DFT results

| Compound | Space group | System | Method | Volume per atom [A^3/atom] |
|---|---|---|---|---|
| trigonal Al2C2CrTa3 | P3m1, trigonal | (0001)-plane biaxial strain: +1% | SevenNet-l3i5 (machine-learned potential) | 13.9 |